Formula & Space group & Theory & Result \\
\hline
Ba$_2$RhAg & R3m & r2SCAN+rVV10 & mean atoms-in-molecules (AIM) charge on Ba 0.86 e; mean atoms-in-molecules (AIM) charge on Rh -1.09 e; mean atoms-in-molecules (AIM) charge on Ag -0.63 e \\
Sr$_5$Au$_2$N$_2$ & C2/m & r2SCAN+rVV10 & principal EFG component V$_{zz}$ at the N site -0.57 ×10²¹ V/m²; EFG asymmetry parameter η at the N site 0.04; magnitude of C$_Q$(N) 0.284 MHz; highest nuclear quadrupole resonance frequency of nitrogen 0.216 MHz \\
LaZnPO & P4/nmm & r2SCAN shifted to the HSE06 gap & calculated onset–gap separation (E$_{onset}$ − E$_{gap}$) 1.22 eV; lowest photon energy with direct absorption coefficient α$_{dir}$ ≥ 10 μm⁻¹ 3.32 eV; α$_{dir}$(589 nm) 0.077 per μm; ideal solar cell efficiency for a 0.5 μm thick absorber with direct absorption only 6.1 % \\
CuScSnS4 & Imma & HSE06 & calculated energy band gap 0.84 eV \\
Sr$_2$Pt$_4$Zn$_3$Ge & P-4m2 & r²SCAN & mean atoms-in-molecules (AIM) charge on Sr 1.44 e; mean atoms-in-molecules (AIM) charge on Pt -1.09 e; mean atoms-in-molecules (AIM) charge on Zn 0.38 e; mean atoms-in-molecules (AIM) charge on Ge 0.32 e \\
double perovskite Sr$_2$LuTaO$_6$ & - & r²SCAN & m$_h$* along b 2.0 m_0; hole band mass in a direction inclined at 14° to [001] 2.3 m_0; m$_h$* (14° from a*) 3.0 m_0 \\
ZnGa$_5$Al & P4/mmm & r²SCAN & bare Drude plasma energy 9.35 eV; smallest principal value of unscreened ħω_p 8.16 eV; lowest plasmon excitation energy 13.82 eV; plasmonic quality factor −ε$_1$/ε$_2$ at 633 nm 1.6; percentage of solar radiation absorbed by an opaque slab 13 %; visible light transmittance of a 10 nm film 7 % \\
Ca$_3$Fe$_3$N$_5$ & P-1 & r²SCAN & formation energy -0.73 eV atom⁻¹ \\
HfTi$_3$Mn$_2$ & P4/mmm & r²SCAN & bulk modulus B 76 GPa \\
Zr$_3$Pd$_2$PtAl$_3$ & P-62m & r²SCAN & avg. Im ε$_{inter}$ for λ from 800 to 2500 nm 29 \\
MnN & P-1 & r²SCAN & elastic tensor component C$_{24}$ 7.5 GPa; elastic tensor component C$_{25}$ -2.2 GPa; elastic tensor component C$_{26}$ -7.3 GPa; elastic tensor component C$_{34}$ -29.6 GPa; elastic tensor component C$_{35}$ 0.5 GPa; elastic tensor component C$_{36}$ 0.2 GPa \\
Li$_3$AgU$_2$Te$_6$ & C2/m & r2SCAN+rVV10 & U spin moment magnitude (with SOC) 2.08 μ_B \\